Simulation summary

[WC] Cu21Si2Ge (Immm): electronic density of states near the Fermi level (within about 0.4 eV) = 0.260 states/eV per atom
[BEEF-vdW] orthorhombic Co5CuAl6 (Cmmm, #65), point defect Mn_Co (site 3 of 3), 10% Mn: electronic density of states near the Fermi level (within about 0.4 eV) = 0.517 states/eV per atom, spin polarization near the Fermi level = 10.80 %, maximum local spin moment = 0.315 μ_B
[rev-vdW-DF2] monoclinic NbSn2Te3SSe2 (Cm, #8): electronic density of states near the Fermi level (within about 0.4 eV) = 0.386 states/eV per atom
[GFN1-xTB (tight binding)] trigonal Ge9Si2C (P3m1, #156), point defect P_Si (site 2 of 2), 1 in 6: electronic density of states near the Fermi level (within about 0.4 eV) = 0.175 states/eV per atom
[PBEsol] Hf3Zr4CN6 (P1), neutral Zr vacancy (site 1 of 4), 28-atom cell: electronic density of states near the Fermi level (within about 0.4 eV) = 0.254 states/eV per atom
[r²SCAN+rVV10] orthorhombic TiMo2NbSe8 (Pmm2, #25), point defect Ti_Mo^× (site 2 of 2), 24-atom cell: electronic density of states near the Fermi level (within about 0.4 eV) = 0.549 states/eV per atom
[r2SCAN] TaRh (P4/nmm), Hf substituting for Ta, 1 in 16: electronic density of states near the Fermi level (within about 0.4 eV) = 0.833 states/eV per atom
[PBEsol] trigonal NbSi4C5 (P3m1, #156), point defect Bi_Nb, 1 in 7: electronic density of states near the Fermi level (within about 0.4 eV) = 0.200 states/eV per atom
[MS0] tetragonal ZrNb11Mo20 (I4/mmm, #139): electronic density of states near the Fermi level (within about 0.4 eV) = 0.588 states/eV per atom
[r²SCAN+SOC] AgCu2I4 (I-4), Br substituting for I, 1 in 20: electronic density of states near the Fermi level (within about 0.4 eV) = 0.690 states/eV per atom
[LDA] rhombohedral Zr2Al2Si2C5 (R-3m, #166): electronic density of states near the Fermi level (within about 0.4 eV) = 0.131 states/eV per atom
[PBEsol] hexagonal MnRh6SiAs3 (P-6m2, #187): electronic density of states near the Fermi level (within about 0.4 eV) = 0.484 states/eV per atom, spin polarization near the Fermi level = -14.94 %, maximum local spin moment = 4.218 μ_B